We ran r2SCAN+rVV10 on a slab model of the orthorhombic Pca21 Hf₀.₅Zr₀.₅O₂ (011) surface (free-standing, 8 cation layers) (c-axis polarization, Hf and Zr occupying alternate planes, 1×2 lateral cell, adsorbed OH⁻ on the positive face and H⁺ on the negative face, each at a coverage of 1 per 75 Å²) (remark: not checked against measurements) and found that its mean cation–O bond length for 2-coordinate O on the negatively polarized surface is 2.01 Å, its mean atoms-in-molecules (AIM) charge per O atom bonded to 2 cations at the negative (P−) polar face is -1.28 e, its mean cation–O bond length for 3-coordinate O on the negatively polarized surface is 2.11 Å, its mean atoms-in-molecules (AIM) charge per O atom bonded to 3 cations at the negative (P−) polar face is -1.30 e, its d_avg(OH–cation) for 1-coordinate OH at the negative polar surface is 1.95 Å and its mean Bader charge of OH ligands bound to 1 cation on the face at the negative end of the polarization is -0.64 e.
When a slab model of the orthorhombic Pca21 ZrO₂ (001) surface (free-standing, 6 cation layers) (polar axis along c, under +1.5% biaxial strain, 1 OH⁻ adsorbed on the positive surface and 1 H⁺ on the negative surface per 27 Å² cell) is calculated with r2SCAN+rVV10 (remark: not checked against measurements), the mean cation–O bond length for 2-coordinate O on the negatively polarized surface is 2.02 Å, the mean atoms-in-molecules (AIM) charge per O atom bonded to 2 cations at the negative (P−) polar face is -1.24 e, the mean cation–O bond length for 3-coordinate O on the negatively polarized surface is 2.19 Å, the mean atoms-in-molecules (AIM) charge per O atom bonded to 3 cations at the negative (P−) polar face is -1.35 e, the mean cation–O bond length for 4-coordinate O on the negatively polarized surface is 2.19 Å and the mean atoms-in-molecules (AIM) charge per O atom bonded to 4 cations at the negative (P−) polar face is -1.34 e.